Relaxed structures from a DFT study of CH2CH2NH2 adsorbed on Co/Si-terminated CoSi2(110)

They can include metastable forms and reference structures, such as a clean host or a free molecule. Learned potentials proposed many of the starting structures, and made any amorphous part.

A slab (C2Co30H6NSi60), relaxed in rev-vdW-DF2 with the first 54 atoms held:
99
Lattice="11.3475 0 0 -3.7825 10.6985 0 0 0 25" pbc="T T F"
Co 0 0 6
Si 6.935 0.446 6
Si 9.456 1.337 6
Co 5.043 1.783 6
Si 0.63 2.229 6
Si 3.152 3.12 6
Co -1.261 3.566 6
Si 5.674 4.012 6
Si 8.195 4.904 6
Co 3.783 5.349 6
Si -0.63 5.795 6
Si 1.891 6.687 6
Co -2.522 7.132 6
Si 4.413 7.578 6
Si 6.935 8.47 6
Co 2.522 8.915 6
Si -1.891 9.361 6
Si 0.63 10.253 6
Si 1.261 0.446 7.891
Co 8.195 0.892 7.891
Si 3.783 1.337 7.891
Si 6.304 2.229 7.891
Co 1.891 2.675 7.891
Si 8.826 3.12 7.891
Si 0 4.012 7.891
Co 6.935 4.458 7.891
Si 2.522 4.904 7.891
Si 5.043 5.795 7.891
Co 0.63 6.241 7.891
Si 7.565 6.687 7.891
Si -1.261 7.578 7.891
Co 5.674 8.024 7.891
Si 1.261 8.47 7.891
Si 3.782 9.361 7.891
Co -0.63 9.807 7.891
Si 6.304 10.253 7.891
Co 0 0 9.783
Si 6.935 0.446 9.783
Si 9.456 1.337 9.783
Co 5.043 1.783 9.783
Si 0.63 2.229 9.783
Si 3.152 3.12 9.783
Co -1.261 3.566 9.783
Si 5.674 4.012 9.783
Si 8.195 4.904 9.783
Co 3.783 5.349 9.783
Si -0.63 5.795 9.783
Si 1.891 6.687 9.783
Co -2.522 7.132 9.783
Si 4.413 7.578 9.783
Si 6.935 8.47 9.783
Co 2.522 8.915 9.783
Si -1.891 9.361 9.783
Si 0.63 10.253 9.783
Co 8.196 0.883 11.626
Co 1.895 2.654 11.65
Co 6.948 4.479 11.628
Co 5.66 8.022 11.606
Co -0.633 9.798 11.606
Si 1.252 0.425 11.697
Si 3.805 1.324 11.7
Si 6.303 2.238 11.687
Si 8.809 3.11 11.651
Si 0.001 3.998 11.696
Si 2.523 4.883 11.676
Si 5.043 5.796 11.692
Si 7.581 6.721 11.738
Si 1.256 8.493 11.684
Si 3.776 9.355 11.686
Si 6.315 10.245 11.691
Co 0.597 6.242 11.75
Si -1.319 7.577 11.789
Si 2.041 6.731 13.399
Si 6.976 0.471 13.534
Si 9.466 1.279 13.546
Si 0.584 2.195 13.521
Si 3.171 3.122 13.506
Co 10.033 3.512 13.491
Si 5.724 4.008 13.55
Si 8.188 4.906 13.527
Co 3.814 5.337 13.55
Co 2.529 8.946 13.549
Co 5.068 1.777 13.564
Si -0.699 5.775 13.626
Si 4.446 7.605 13.589
Si 6.768 8.464 13.563
Si -1.787 9.443 13.552
Si 0.593 10.234 13.569
Co 7.577 10.627 13.576
Co 8.714 7.225 13.705
C -0.262 6.122 15.49
H 0.239 7.102 15.58
N -2.481 7.145 15.765
H 0.436 5.353 15.86
H 7.926 7.003 16.147
H -2.181 8.079 16.068
H 9.298 5.144 16.227
C -1.544 6.12 16.306
H -1.346 6.314 17.374

A slab (C2Co30H6NSi60), relaxed in rev-vdW-DF2 with the first 54 atoms held:
99
Lattice="11.3475 0 0 -3.7825 10.6985 0 0 0 25" pbc="T T F"
Co 0 0 6
Si 6.935 0.446 6
Si 9.456 1.337 6
Co 5.043 1.783 6
Si 0.63 2.229 6
Si 3.152 3.12 6
Co -1.261 3.566 6
Si 5.674 4.012 6
Si 8.195 4.904 6
Co 3.783 5.349 6
Si -0.63 5.795 6
Si 1.891 6.687 6
Co -2.522 7.132 6
Si 4.413 7.578 6
Si 6.935 8.47 6
Co 2.522 8.915 6
Si -1.891 9.361 6
Si 0.63 10.253 6
Si 1.261 0.446 7.891
Co 8.195 0.892 7.891
Si 3.783 1.337 7.891
Si 6.304 2.229 7.891
Co 1.891 2.675 7.891
Si 8.826 3.12 7.891
Si 0 4.012 7.891
Co 6.935 4.458 7.891
Si 2.522 4.904 7.891
Si 5.043 5.795 7.891
Co 0.63 6.241 7.891
Si 7.565 6.687 7.891
Si -1.261 7.578 7.891
Co 5.674 8.024 7.891
Si 1.261 8.47 7.891
Si 3.782 9.361 7.891
Co -0.63 9.807 7.891
Si 6.304 10.253 7.891
Co 0 0 9.783
Si 6.935 0.446 9.783
Si 9.456 1.337 9.783
Co 5.043 1.783 9.783
Si 0.63 2.229 9.783
Si 3.152 3.12 9.783
Co -1.261 3.566 9.783
Si 5.674 4.012 9.783
Si 8.195 4.904 9.783
Co 3.783 5.349 9.783
Si -0.63 5.795 9.783
Si 1.891 6.687 9.783
Co -2.522 7.132 9.783
Si 4.413 7.578 9.783
Si 6.935 8.47 9.783
Co 2.522 8.915 9.783
Si -1.891 9.361 9.783
Si 0.63 10.253 9.783
Co 8.186 0.884 11.608
Co 1.895 2.673 11.603
Co 6.934 4.446 11.625
Si 7.541 6.673 11.645
Co 5.686 8.048 11.624
Si 3.778 1.358 11.685
Si 6.298 2.219 11.69
Si 8.835 3.108 11.69
Si -0.01 3.991 11.692
Si 2.547 4.898 11.702
Si 5.043 5.807 11.687
Co 0.632 6.22 11.651
Si -1.263 7.564 11.7
Si 1.261 8.449 11.681
Si 3.78 9.359 11.694
Si 6.33 10.286 11.747
Si 1.214 0.453 11.772
Co -0.664 9.806 11.754
Si 0.774 10.301 13.409
Si 0.741 2.328 13.542
Si 5.716 4.038 13.538
Si -0.682 5.744 13.513
Si 1.904 6.688 13.51
Co 8.759 7.053 13.48
Si 6.915 8.475 13.541
Si 6.968 0.47 13.586
Si 9.29 1.316 13.576
Co 5.045 1.811 13.552
Si 3.123 3.116 13.565
Co 10.098 3.48 13.573
Si 8.197 4.82 13.56
Co 3.809 5.356 13.566
Si 4.474 7.586 13.555
Co 2.55 8.903 13.553
Si -1.986 9.315 13.62
Co 11.277 0.116 13.698
C -1.576 9.421 15.526
N 0.21 0.15 15.737
H -0.495 9.347 15.721
H 2.177 0.867 15.824
H -2.036 8.518 15.965
H -0.162 1.031 16.111
H 7.198 10.099 16.136
C -2.153 10.672 16.163
H -2.092 10.627 17.266

A slab (C2Co30H6NSi60), relaxed in rev-vdW-DF2 with the first 54 atoms held:
99
Lattice="11.3475 0 0 -3.7825 10.6985 0 0 0 25" pbc="T T F"
Co 0 0 6
Si 6.935 0.446 6
Si 9.456 1.337 6
Co 5.043 1.783 6
Si 0.63 2.229 6
Si 3.152 3.12 6
Co -1.261 3.566 6
Si 5.674 4.012 6
Si 8.195 4.904 6
Co 3.783 5.349 6
Si -0.63 5.795 6
Si 1.891 6.687 6
Co -2.522 7.132 6
Si 4.413 7.578 6
Si 6.935 8.47 6
Co 2.522 8.915 6
Si -1.891 9.361 6
Si 0.63 10.253 6
Si 1.261 0.446 7.891
Co 8.195 0.892 7.891
Si 3.783 1.337 7.891
Si 6.304 2.229 7.891
Co 1.891 2.675 7.891
Si 8.826 3.12 7.891
Si 0 4.012 7.891
Co 6.935 4.458 7.891
Si 2.522 4.904 7.891
Si 5.043 5.795 7.891
Co 0.63 6.241 7.891
Si 7.565 6.687 7.891
Si -1.261 7.578 7.891
Co 5.674 8.024 7.891
Si 1.261 8.47 7.891
Si 3.782 9.361 7.891
Co -0.63 9.807 7.891
Si 6.304 10.253 7.891
Co 0 0 9.783
Si 6.935 0.446 9.783
Si 9.456 1.337 9.783
Co 5.043 1.783 9.783
Si 0.63 2.229 9.783
Si 3.152 3.12 9.783
Co -1.261 3.566 9.783
Si 5.674 4.012 9.783
Si 8.195 4.904 9.783
Co 3.783 5.349 9.783
Si -0.63 5.795 9.783
Si 1.891 6.687 9.783
Co -2.522 7.132 9.783
Si 4.413 7.578 9.783
Si 6.935 8.47 9.783
Co 2.522 8.915 9.783
Si -1.891 9.361 9.783
Si 0.63 10.253 9.783
Co 8.163 0.908 11.616
Co 1.9 2.664 11.604
Co 6.953 4.459 11.605
Co 5.683 8.011 11.625
Si 1.234 0.466 11.689
Si 6.262 2.247 11.744
Si 8.84 3.12 11.704
Si -0.002 3.985 11.702
Si 2.544 4.89 11.698
Si 5.049 5.776 11.689
Co 0.639 6.222 11.653
Si 7.579 6.68 11.688
Si -1.247 7.57 11.675
Si 1.267 8.457 11.698
Si 3.804 9.368 11.653
Si 6.28 10.261 11.678
Si 3.829 1.372 11.787
Co -0.607 9.834 11.753
Si -2.053 9.32 13.396
Co 11.279 0.022 13.549
Si 6.944 0.463 13.543
Si -0.645 5.779 13.515
Si 1.963 6.683 13.521
Co 8.822 7.115 13.545
Si 4.441 7.522 13.539
Co 2.598 8.908 13.487
Si 9.349 1.316 13.573
Si 0.681 2.235 13.569
Si 3.012 3.108 13.555
Co 10.096 3.527 13.57
Si 5.833 4.121 13.575
Si 8.191 4.872 13.567
Co 3.831 5.273 13.574
Si 6.888 8.456 13.56
Si 0.704 10.286 13.628
Co 5.06 1.94 13.709
C 0.146 10.275 15.491
H 2.917 0.012 15.582
N 4.988 1.779 15.769
H 0.098 9.237 15.859
H 4.162 2.308 16.07
H 5.803 2.267 16.154
H 2.145 10.66 16.231
C 4.917 0.392 16.309
H 4.638 0.415 17.377

A slab (C2Co30H6NSi60), relaxed in rev-vdW-DF2 with the first 54 atoms held:
99
Lattice="11.3475 0 0 -3.7825 10.6985 0 0 0 25" pbc="T T F"
Co 0 0 6
Si 6.935 0.446 6
Si 9.456 1.337 6
Co 5.043 1.783 6
Si 0.63 2.229 6
Si 3.152 3.12 6
Co -1.261 3.566 6
Si 5.674 4.012 6
Si 8.195 4.904 6
Co 3.783 5.349 6
Si -0.63 5.795 6
Si 1.891 6.687 6
Co -2.522 7.132 6
Si 4.413 7.578 6
Si 6.935 8.47 6
Co 2.522 8.915 6
Si -1.891 9.361 6
Si 0.63 10.253 6
Si 1.261 0.446 7.891
Co 8.195 0.892 7.891
Si 3.783 1.337 7.891
Si 6.304 2.229 7.891
Co 1.891 2.675 7.891
Si 8.826 3.12 7.891
Si 0 4.012 7.891
Co 6.935 4.458 7.891
Si 2.522 4.904 7.891
Si 5.043 5.795 7.891
Co 0.63 6.241 7.891
Si 7.565 6.687 7.891
Si -1.261 7.578 7.891
Co 5.674 8.024 7.891
Si 1.261 8.47 7.891
Si 3.782 9.361 7.891
Co -0.63 9.807 7.891
Si 6.304 10.253 7.891
Co 0 0 9.783
Si 6.935 0.446 9.783
Si 9.456 1.337 9.783
Co 5.043 1.783 9.783
Si 0.63 2.229 9.783
Si 3.152 3.12 9.783
Co -1.261 3.566 9.783
Si 5.674 4.012 9.783
Si 8.195 4.904 9.783
Co 3.783 5.349 9.783
Si -0.63 5.795 9.783
Si 1.891 6.687 9.783
Co -2.522 7.132 9.783
Si 4.413 7.578 9.783
Si 6.935 8.47 9.783
Co 2.522 8.915 9.783
Si -1.891 9.361 9.783
Si 0.63 10.253 9.783
Co 8.187 0.891 11.632
Co 1.889 2.686 11.601
Co 6.942 4.457 11.619
Co 0.637 6.213 11.64
Co 5.696 8.035 11.622
Si 3.809 9.366 11.649
Si 1.237 0.461 11.729
Si 3.769 1.36 11.688
Si 6.317 2.233 11.665
Si 8.839 3.119 11.701
Si -0.019 3.998 11.704
Si 2.548 4.906 11.713
Si 5.044 5.799 11.688
Si 7.555 6.679 11.66
Si -1.244 7.546 11.675
Si 1.261 8.443 11.685
Si 6.317 10.275 11.724
Co -0.643 9.805 11.801
Co 5.071 1.857 13.497
Si 0.703 2.32 13.527
Si -0.652 5.789 13.532
Si 1.898 6.689 13.528
Co 8.789 7.082 13.491
Co 2.613 8.884 13.479
Si -2.052 9.311 13.512
Si 0.778 10.291 13.515
Co 11.273 0.109 13.632
Si 6.933 0.455 13.598
Si 9.337 1.321 13.567
Si 3.121 3.109 13.551
Co 10.089 3.522 13.588
Si 5.736 4.064 13.552
Si 8.186 4.851 13.557
Co 3.816 5.346 13.576
Si 4.488 7.559 13.554
Si 6.891 8.463 13.561
C -2.177 10.005 15.342
N 0.285 10.017 15.435
H 2.894 1.049 15.536
H -3.068 10.691 15.477
H 0.235 9 15.608
C 2.825 0.012 15.904
H -2.443 9.117 15.94
H 1.114 10.363 15.94
H 2.818 0.031 17.005
